Computed values

crystal; symmetry; system; functional; result; expt.
Cu1 I4 In1; R-3m, No. 166; -1.5% (0001) biaxial strain; PBE+D3(BJ); volume per atom 31.0 Å3/atom; -
α-cristobalite SiO2; P43212; -; DFT (LDA); static εr 4.1; static permittivity = 3.81 (cristobalite, ceramic, microwave frequency)
Ag1 Al2 Cu1 S4; I-4, No. 82; -; DFT-PBE; K0 72 GPa; -
Ag5SnPbO6; P312; -1.5% uniaxial strain along [11-20]; RPBE; DOS near EF (about ±0.4 eV) 0.124 states/eV per atom; -
Ga1 S1 Se1 Tl1; -; two-dimensional crystal; DFT (LDA); calculated minimum direct band gap 0.467 eV; -
Al1 As1 Ga1 N1; P3m1, No. 156; +1% (0001) biaxial strain; DFT-PBE; "unit-cell parameter a 3.645 angstrom; c 17.91 angstrom; density ρ 4.487 g/cm^3; mean NN distance 2.107 angstrom; shortest As–X distance (X in the first shell) 2.361 angstrom; longest As–neighbour distance in the first coordination sphere 2.517 angstrom"; -
Ag6 I2 S1 Te1; C2, No. 5; uniaxial strain ∥ [001]: -0.75%; LAK; calculated VBM–CBM gap 1.09 eV; -
ferroelectric lithium metaniobate; -; -1.5% (0001) biaxial strain; DFT-PBE; "hole effective mass mh* harmonically averaged over directions 1.870 m_0; total energy per atom referenced to zero strain 3.572 meV atom⁻¹; average in-plane normal stress (+ tensile, − compressive) -3.363 GPa"; -
Hg1 S1 Se1 Zn1; P3m1, No. 156; +0.8% (0001) biaxial strain; PET-MAD-S 1.6 (machine-learned potential); volume per atom 24.6 Å3/atom; -
Mo1 Nb1 Si6 W1; Fmm2, No. 42; -2.4% (001) biaxial strain; DFT-PBE; volume per atom 13.4 Å3/atom; -
Ge1 Si2 Sn1; P3m1, No. 156; -1.5% (0001) biaxial strain; DFT-PBE; volume per atom 24.3 Å3/atom; -
Mg2 P2 Sr1; P-3m1, No. 164; -; DFT-PBE; static εr 14.5; -
Pb1 S5 Zn4; R3m, No. 160; -; DFT-PBEsol; calculated VBM–CBM gap 0.58 eV; -
Ge3 Hf2 O9 Zr1; P4/mmm, No. 123; -; DFT (LDA); hole effective mass mh* harmonically averaged over directions 1.605 m_0; -
Ge1 Hf1 N8 Si2 Sn2; Pm, No. 6; +0.8% (001) biaxial strain; DFT (LDA); me* 0.32 m_0; -
HfZrCl8; P2; at 2 GPa; DFT-HSE06; calculated VBM–CBM gap 4.62 eV; -
Mo4 S1 Te7; Pm, No. 6; sheared by +2.4% between the [100] and [001] axes; DFT (LDA); calculated minimum direct band gap 0.724 eV; -
Al1 Ga2 Lu1 O6; Cm, No. 8; -; DFT-PBEsol; average distance from the Lu site to its 6 nearest neighbors 2.166 angstrom; -
Cu1 Mg1 Mn4 O8; F-43m, No. 216; -; DFT-PBEsol; "density ρ 5.340 g/cm^3; mean NN distance 1.936 angstrom; unit-cell parameter a 8.152 angstrom; average distance from the Mg site to its 4 nearest neighbors 1.946 angstrom"; -
Co11 Ge5 Mn4; R-3m, No. 166; -; DFT-PBE; volume per atom 11.7 Å3/atom; -
Ga1 O3 Sc1; Cm, No. 8; -; DFT-PBE; enthalpy of formation -2.61 eV/atom; -
Br7 Ga4; R-3m, No. 166; -0.75% (0001) biaxial strain; DFT-PBEsol; volume per atom 30.0 Å3/atom; -
Al1 In2 P3; P3m1, No. 156; -; DFT-PBE; volume per atom 24.5 Å3/atom; -
Nb1 Si4 Ti1; F222, No. 22; uniaxial strain ∥ [001]: -1.5%; DFT-PBEsol; volume per atom 14.0 Å3/atom; -